r2SCAN + defect scattering theory predicts that the point defect H<sub>i</sub> in NiAl [Pm-3m, no. 221] (remark: not checked against measurements) has a residual resistivity per atomic percent in the dilute limit of 1.51 μΩ cm per at.%.

DFT-r2SCAN predicts that Zn+Ta co-substituted AlN in the zinc blende structure (cation site fractions: Zn 33.3%, Ta 16.7%) (unstressed, disorder represented by a single Al<sub>24</sub>Zn<sub>16</sub>Ta<sub>8</sub>N<sub>48</sub> quasirandom cell) (remark: not checked against measurements) has an energy relative to the wurtzite phase of 47.3 meV per formula unit.

harmonic transition-state theory on rev-vdW-DF2 predicts that the reaction CH3NCH2* → CH3NCH* + H* on Ir(111) (remark: this method missed its lab check on barriers) has a log10 of the forward rate coefficient in s⁻¹ at 200 °C of 7.7, a log10 of the forward rate coefficient in s⁻¹ at 300 °C of 8.8, a log10 of the forward rate coefficient in s⁻¹ at 400 °C of 9.5, a log10 of the site-normalized backward rate constant in s⁻¹ at unit coverages, 300 °C of 4.6 and a log10 of the fraction of gas-phase collisions with the surface that lead to reaction at 300 °C of 0.0.

r2SCAN+rVV10//rev-vdW-DF2 gives Zn(C2H5)2 adsorbed on Mo(110) (remark: the same calculation in rev-vdW-DF2 missed its lab check; some starts fell apart, so it may be short-lived) an E<sub>ads</sub> (negative if bound) of -2.01 eV and a formation energy relative to Zn(s), CH<sub>4</sub>(g) and H<sub>2</sub>(g) of 2.21 eV.